Computed values

| compound | case | functional | remark | initial-state oxygen 1s core-electron binding energy minus its mean value in the film without defects [eV] | ΔEB(O 1s, initial state) with respect to the same site in the defect-free cell [eV] |
|---|---|---|---|---|---|
| non-crystalline InGaZnO₄ | O atom (bonded to 2 Ga and 3 Zn; to 2 Ga and 2 Zn without the defect; 3.16 Å from the defect) at an O vacancy holding one H (charge -1; as H on metal; the missing O was bonded to 1 In and 3 Zn; nearest metals In at 1.4 Å, Zn at 2.2 Å, Zn at 2.4 Å, Zn at 3.0 Å and In at 3.2 Å) | r2SCAN | not checked against measurements; a learned potential made the glass; metals trap two of the electrons, and in HSE06 such forms are almost never as stable as charge +1; includes a lasting rearrangement of the glass; without the cell's charged background, about 0.2 eV higher per unit of positive charge; with the core hole its sign may differ | 0.11 | 0.40 |